FeCoAs [P-62m] was studied in r2SCAN, where its current spin polarization equals 0.0 %, its minimum plasma frequency over all directions equals 0.89 eV, its largest principal value of the plasma frequency tensor equals 1.19 eV, its resistivity–mean free path product equals 70.8 10⁻¹⁶ Ω m², its ρλ along the best axis equals 61.2 10⁻¹⁶ Ω m² and its ρλ figure of merit along the least favorable axis equals 102.6 10⁻¹⁶ Ω m².
tetragonal Ta-Fe compound TaFe2 [I4/mmm] was studied in r2SCAN, where its current spin polarization equals 13 %, its minimum plasma frequency over all directions equals 4.69 eV, its largest principal value of the plasma frequency tensor equals 4.90 eV, its resistivity–mean free path product equals 12.1 10⁻¹⁶ Ω m², its ρλ along the best axis equals 11.9 10⁻¹⁶ Ω m² and its ρλ figure of merit along the least favorable axis equals 12.5 10⁻¹⁶ Ω m².